First-principles data

According to ωB97M-V/C-PCM//B3LYP-D4, the aqueous cleavage of the Sc-N bond of Sc(OH)2(H2O)-NHSc(OH)2(H2O) (a cluster model of ScN) by HF with H3O⁺ (3 further explicit waters, etchant at 1 mol/L, its parts already together, a path on which the metal first binds the new group) (remark: this method missed its lab check; the change with temperature is unreliable; the metal has fewer neighbors than in many solids, so may react far more easily than its film; the metal may hold too few waters; ωB97M-V's barriers on metals are below measured ones; forms with a further bridge, which can be much lower, were left out) has a log₁₀(k_TST/s⁻¹) per bond (80 °C, [preassociated etchant] = 1 M) of 4.2.